Calculated properties

KNa2MnCl6 (P1)
functional: r²SCAN+U+rVV10 shifted to the HSE06 gap
calculated absorption onset energy minus bandgap: 0.05 eV
lowest photon energy with direct absorption coefficient α_dir ≥ 10 μm⁻¹: 3.19 eV
α at 589 nm (direct transitions only): 0.00 per μm
ideal PCE at 0.5 μm absorber thickness (direct transitions only): 14.6 %

LiTlBi2O6 (R3)
functional: r²SCAN shifted to the HSE06 gap
calculated absorption onset energy minus bandgap: 0.25 eV
lowest photon energy with direct absorption coefficient α_dir ≥ 10 μm⁻¹: 2.25 eV
α at 589 nm (direct transitions only): 5.1 per μm
ideal PCE at 0.5 μm absorber thickness (direct transitions only): 19.3 %